Simulation summary

[r2SCAN] YZn12 [I4/mmm]: mean Y Bader volume = 16.1 Å³, mean Zn Bader volume = 15.0 Å³
[r2SCAN+SOC] C7H5CaNO5 [P21/c]: valence-band spin splitting = 0.00 meV, VB spin-splitting coefficient α = 0.00 eV Å, SOC-induced conduction-band spin splitting = 0.00 meV, conduction-band spin-splitting coefficient α = 0.00 eV Å
[r2SCAN] PbAm2O2 [I4/mmm]: interband imaginary permittivity ε″ at 3 eV = 1.5, interband imaginary permittivity ε″ at 5 eV = 5.0
[r2SCAN] NbPd6Al [P4/mmm]: ħω_p = 2.47 eV, root mean square (RMS) electron velocity on the Fermi surface = 4.10 ×10⁵ m/s, product of electrical resistivity ρ and carrier mean free path λ = 37.9 ×10⁻¹⁶ Ω m², minimum plasma frequency = 2.38 eV, maximum Drude plasma frequency = 2.51 eV, ρ0λ along the best axis = 37.1 ×10⁻¹⁶ Ω m²